First-principles data

formula	symmetry	system	method	E_vac − EF [eV]	measured
orthorhombic MgTi3Zn4(001)	No. 47	terminated by MgZn over TiZn	r²SCAN	3.93	-
filled skutterudite PrFe4Sb12(111)	-	terminated by Fe (out of 4 Fe) over 3 Sb (out of PrSb6) and 3 Sb	r²SCAN	4.30	-
tetragonal Sc4Mg3Hf(001)	No. 123	terminated by Sc over Hf	r²SCAN	2.86	-
orthorhombic Cu3SnF8(101)	No. 21	terminated by F (out of CuF2) over CuF (out of CuF2) and CuSnF4	r²SCAN	5.91	-
tetragonal ThRh4B4(101)	No. 137	terminated by a half layer of Th2B2 over Rh	r²SCAN	3.53	-
cubic Au2ZrAl(100)	No. 225	terminated by a half layer of Au over ZrAl	r²SCAN	4.69	-
hexagonal Zr3Co2CuAl3(11-20)	No. 189	terminated by 2 Al over Co2Cu	r²SCAN	4.06	-
triclinic Co7Al12(010)	No. 2	terminated by Al over CoAl	r²SCAN	4.51	-
triclinic CuV6O15(010)	No. 2	terminated by a half layer of O over Cu	r²SCAN	6.44	-
tetragonal La2MgGa7(001)	No. 115	terminated by a half layer of Ga over La	r²SCAN	3.85	-
tetragonal Fe6CoSi(101)	No. 123	terminated by a half layer of Fe over 2 Fe and 2 Fe	r²SCAN	4.02	-
tetragonal TiTaMoGa(001)	No. 99	terminated by Ga over Ta	r²SCAN	4.15	-
rhombohedral Ba2CuAl(0001)	No. 160	terminated by Ba over CuAl	r²SCAN+rVV10	2.58	-
Mo5SiB2 (T2)	-	(101) face, terminated by B over Mo	r²SCAN	4.51	-
tetragonal Y5Al(100)	No. 123	terminated by a half layer of Y2Al over 3 Y	r²SCAN	3.12	-
cubic Ba2CaRuO6(111)	No. 225	terminated by Ba over 3 O	r²SCAN	4.28	-
Sr3Zn3In	Cmcm	(100) surface, ending in Sr3Zn3In over Sr3Zn3In	r²SCAN	2.92	-
monoclinic Ti5TaC5(001)	No. 12	terminated by a half layer of Ti over TiC	r²SCAN	3.08	-
tetragonal V2MnRu(001)	No. 123	terminated by a half layer of Ru over V	r²SCAN	3.74	-
BiMn7O12	Cm	(20-1) surface, ending in 2 O over O and 3 Mn	r²SCAN	5.09	-
cubic Ca3GeN(210)	No. 221	terminated by a half layer of Ca2N over CaGe	r²SCAN	2.38	-
Mg	I4/mmm	(101) surface, ending in Mg over Mg	r²SCAN	3.83	Mg (phase not stated): work function 3.66 eV (polycrystal, not well substantiated, photoelectric)
orthorhombic Ti6SiN4(130)	No. 63	terminated by a half layer of Si over Ti	r²SCAN	3.51	-
orthorhombic LaYCuSi3(111)	No. 69	terminated by CuSi over LaY	r²SCAN	3.58	-
orthorhombic CuRhSnS4(011)	No. 74	terminated by Sn over Cu	r²SCAN	4.39	-
tetragonal Pt4Zn3Al(101)	No. 139	terminated by a half layer of Zn over Pt and Al	r²SCAN	4.71	-
tetragonal Rh2IrGa3(001)	No. 123	terminated by a half layer of Ga over Rh, Ga and Ir	r²SCAN	4.39	-
tetragonal BaMgSi(100)	No. 129	terminated by BaMgSi over BaMgSi	r²SCAN	2.64	-
tetragonal NiPt4(110)	No. 87	terminated by Ni over Pt	r²SCAN	4.74	-
Sr11In3Ga4	Fm-3m	(110) surface, ending in 2 In over 2 Sr and 4 Sr	r²SCAN	2.76	-
cubic BaAuGa(100)	No. 198	terminated by Au over Ba	r²SCAN	2.75	-
tetragonal Au2In(110)	No. 139	terminated by Au2In over Au2In	r²SCAN	4.65	-